DFT results

| Formula | Space group | System | Functional | Remark | E_vac − EF [eV] |
|---|---|---|---|---|---|
| Ir2 Ni3 (10-11) surface | R-3m | slab thickness = 6.8 Å | DFT-LDA | - | 4.85 |
| Ge1 Pd1 Pt1 (100) surface | I-4m2 | slab thickness = 4.0 Å | HSE06 hybrid DFT | - | 5.02 |
| Ga1 Zn1 Zr4 (101) surface | P4/mcc | slab thickness = 6.1 Å | DFT (PBEsol) | - | 3.71 |
| Ca8 In2 Pt1 (001) surface | C2/m | slab thickness = 6.7 Å | DFT (PBEsol) | - | 3.07 |
| As1 S5 Sc6 (010) surface | C2/m | slab thickness = 5.5 Å | r2SCAN meta-GGA | - | 2.72 |
| Ag3 Cu7 (110) surface | Pmmm | slab thickness = 8.1 Å | HSE12s | doubtful: the cells may differ in a second way, such as a distortion that only some of them made, so their differences needn't come from the stated change | 4.40 |
| UMoC2 | Pnma | (001) surface, 11.0 Å film | HSE06 hybrid DFT | - | 4.97 |
| Hf1 Mg2 Zn3 (110) surface | P4/mmm | slab thickness = 8.9 Å | r2SCAN meta-GGA | - | 3.88 |
| Al1 Ga2 Pt2 (10-10) surface | P-3m1 | slab thickness = 11.0 Å | rev-vdW-DF2 | - | 5.05 |
| B6 V2 W1 (10-10) surface | P6/mmm | slab thickness = 13.6 Å | r2SCAN meta-GGA | - | 5.31 |
| Heusler NbCo2Al (110) surface | Fm-3m | slab thickness = 4.2 Å | HSE06 hybrid DFT | doubtful | 4.58 |
| Mg1 Pb2 S1 Se2 (100) surface | Imm2 | slab thickness = 6.1 Å | vdW-DF3-opt2 | - | 4.45 |